Simulation summary

formula, symmetry, method, mean phonon frequency (Cu) [cm-1], mean phonon frequency (Mg) [cm-1], mean phonon frequency (Sn) [cm-1], mean phonon frequency (Te) [cm-1]
copper magnesium tin telluride Cu2MgSnTe4, I-4, r2SCAN+rVV10, 123, 234, 127, 109